First-principles data

crystal  space group  system  functional  remark  result
Pt6GeSi2  P-62m  -1% biaxial strain in the (0001) plane  PBE  doubtful  E(ε) − E(0) 0.884 meV per atom
Cs2I6PbSn  No. 83  biaxially strained by -3.6% in the (001) plane  PET-OMat-S (machine-learned potential)  -  E(ε) − E(0) 12.37 meV per atom; mean in-plane stress σ_∥ (positive = tensile) -1.213 GPa
lithium tellurite  No. 9  biaxially strained by +1% in the (100) plane  LDA  -  E(ε) − E(0) 0.518 meV per atom; mean in-plane stress σ_∥ (positive = tensile) 1.001 GPa
LaO6V2Y  No. 31  [001]–[100] shear strain: +4.5%  SevenNet-0 (machine-learned potential)  -  E(ε) − E(0) 3.631 meV per atom; stress in shear 2.152 GPa
MgZn2O3  Imm2  +1.2% uniaxial strain along [001]  SevenNet-0 (machine-learned potential)  -  E(ε) − E(0) 0.306 meV per atom; σ_uniaxial (tensile > 0) 0.676 GPa
2H-tungsten(IV) selenide  -  uniaxial strain ε = +1.6% along [1-100]  PBE+D3(BJ)  -  E(ε) − E(0) 2.825 meV per atom; σ_uniaxial (tensile > 0) 2.960 GPa
Ag2In2SeTe3  No. 5  biaxially strained by +2.4% in the (001) plane  PET-MAD-S 1.6+D3(BJ) (machine-learned potential)  -  E(ε) − E(0) 5.174 meV per atom; mean in-plane stress σ_∥ (positive = tensile) 1.104 GPa
zirconium titanate  No. 65  uniaxial strain ε = -1.5% along [001]  LDA  -  E(ε) − E(0) 2.976 meV per atom; σ_uniaxial (tensile > 0) -5.706 GPa
L1₁-ordered CuPt  -  uniaxial strain ε = +2% along [0001]  PET-OMat-S (machine-learned potential)  -  E(ε) − E(0) 3.808 meV per atom; σ_uniaxial (tensile > 0) 4.414 GPa
Ag2GaInS4  No. 82  uniaxial ε_[001] = -2.4%, ε_⊥ = 0  PBE  -  E(ε) − E(0) 3.187 meV per atom; σ_uniaxial (tensile > 0) -1.702 GPa
Ba2HfO6Zr  No. 123  uniaxial strain ε = +0.75% along [001]  PBE  -  E(ε) − E(0) 0.674 meV per atom; σ_uniaxial (tensile > 0) 1.890 GPa
SSe2Zn3  No. 36  (100) plane strained biaxially by -4.5%, remaining dimensions unchanged  MACE-MPA-0 (machine-learned potential)  -  E(ε) − E(0) 45.62 meV per atom; mean in-plane stress σ_∥ (positive = tensile) -7.827 GPa
T′-Nd2CuO4  I4/mmm  -3% biaxial strain in the (001) plane, other dimensions held  PBE  doubtful  E(ε) − E(0) 32.72 meV per atom
Pd3Ni3Mn2N2  P4mm  +0.8% uniaxial strain along [001]  SevenNet-l3i5 (machine-learned potential)  -  E(ε) − E(0) -0.218 meV per atom; σ_uniaxial (tensile > 0) 1.746 GPa
O8Si3Sn  No. 65  uniaxial strain ε = -1.2% along [100]  PET-MAD-S 1.6 (machine-learned potential)  -  E(ε) − E(0) 2.028 meV per atom; σ_uniaxial (tensile > 0) -6.189 GPa
GeO6Si2  No. 5  biaxially strained by +1.6% in the (100) plane  PET-OMAD-S (machine-learned potential)  -  E(ε) − E(0) 1.770 meV per atom; mean in-plane stress σ_∥ (positive = tensile) 1.374 GPa
half-Heusler titanium cobalt antimonide  -  biaxially strained by -1% in the (111) plane  PET-OMAD-S (machine-learned potential)  -  E(ε) − E(0) 2.505 meV per atom; mean in-plane stress σ_∥ (positive = tensile) -2.504 GPa
wurtzite aluminium arsenide  -  biaxially strained by +1.2% in the (10-10) plane  PBEsol  -  E(ε) − E(0) 3.125 meV per atom; mean in-plane stress σ_∥ (positive = tensile) 1.759 GPa
cubic perovskite barium metatitanate  -  biaxially strained by +1.6% in the (001) plane  MACE-MPA-0 (machine-learned potential)  -  E(ε) − E(0) 6.054 meV per atom; mean in-plane stress σ_∥ (positive = tensile) 4.476 GPa
Ga3InTe4  No. 156  uniaxial strain ε = +1% along [1-100]  PBE+D3(BJ)  -  E(ε) − E(0) 0.512 meV per atom; σ_uniaxial (tensile > 0) 0.578 GPa
NaLiV2O6  C2/c  -2% biaxial strain in the (001) plane  PET-OMat-S (machine-learned potential)  -  E(ε) − E(0) 1.679 meV per atom; mean in-plane stress σ_∥ (positive = tensile) -0.990 GPa
O2PbSn  -  nanosheet, uniaxial ε = -1.5% along the shortest lattice translation  PBEsol  -  E(ε) − E(0) -0.071 meV per atom; uniaxial membrane stress (negative in compression) 0.033 N/m
bcc elemental iron  -  biaxially strained by -2% in the (001) plane  EAM (force field)  -  E(ε) − E(0) 5.994 meV per atom; mean in-plane stress σ_∥ (positive = tensile) -4.004 GPa
GeS2  I-42d  +2% uniaxial strain along [110]  PBE  -  E(ε) − E(0) 0.469 meV per atom; σ_uniaxial (tensile > 0) 0.378 GPa
LiGaW2O8  P2/c  +3% shear strain between [001] and [010]  SevenNet-0 (machine-learned potential)  -  E(ε) − E(0) 2.031 meV per atom; stress in shear 1.921 GPa
Ag2GePbTe4  No. 40  (001) plane strained biaxially by -2.4%, remaining dimensions unchanged  PET-OMat-S (machine-learned potential)  -  E(ε) − E(0) 6.503 meV per atom; mean in-plane stress σ_∥ (positive = tensile) -1.372 GPa
hafnium(IV) oxide  No. 29  uniaxial strain ε = +0.5% along [100]  PBE  -  E(ε) − E(0) 0.209 meV per atom; σ_uniaxial (tensile > 0) 1.433 GPa
molybdenum sulfoselenide  No. 12  biaxially strained by -2% in the (100) plane  SevenNet-0+D3(BJ) (machine-learned potential)  -  E(ε) − E(0) 9.050 meV per atom; mean in-plane stress σ_∥ (positive = tensile) -4.644 GPa
C2GeSi3  No. 44  (001) plane strained biaxially by -4.5%, remaining dimensions unchanged  PET-OMat-S (machine-learned potential)  -  E(ε) − E(0) 60.52 meV per atom; mean in-plane stress σ_∥ (positive = tensile) -17.55 GPa
N6Ta5  No. 193  uniaxial strain ε = -0.8% along [11-20]  PET-OMat-S (machine-learned potential)  -  E(ε) − E(0) 0.982 meV per atom; σ_uniaxial (tensile > 0) -3.445 GPa
Ge7Ni7PdSi  No. 6  (001) plane strained biaxially by +1.6%, remaining dimensions unchanged  SevenNet-l3i5 (machine-learned potential)  -  E(ε) − E(0) 6.729 meV per atom; mean in-plane stress σ_∥ (positive = tensile) 4.674 GPa
BrPSi  No. 46  uniaxial strain ε = +3% along [001]  PBE+D3(BJ)  -  E(ε) − E(0) 0.752 meV per atom; σ_uniaxial (tensile > 0) 0.325 GPa